| Crystal | Space group | Case | Method | Result |
|---|---|---|---|---|
| Pb4ZnS4Te | I4/m | - | r²SCAN | formation energy -0.56 eV/atom |
| Pb$_4$ZnS$_3$Se$_2$ | I4mm | using the Pb$_4$CdS$_3$Se$_2$ cell parameters | HSE | theoretical band gap 0.96 eV |
| Mg$_2$SnO$_3$ | P2/m | - | r2SCAN-L | median energy of the optical transitions 2.454 eV |
| Pb3SnTe4 | C2/m | +1% biaxial strain in the (001) plane, other dimensions held | HSE | theoretical smallest direct gap 0.954 eV |
| Ba$_2$ZnF$_6$ | I4/mmm | under biaxial strain of -3% in the (110) plane | DD-RSH-CAM | theoretical band gap 10.83 eV |
| Li$_2$TaO$_3$ | C2/m | Immm-type ordering | LDA | density of states within about 0.4 eV of the Fermi level 0.187 states/eV per atom |
| V6MnCo | Cmmm | at 2.5 GPa | GGA-PBEsol | volume 11.9 Å³/atom |
| Pb$_4$CdTe$_5$ | I4/mmm | - | HSE | theoretical smallest direct gap 1.306 eV; median energy of the optical transitions 2.500 eV |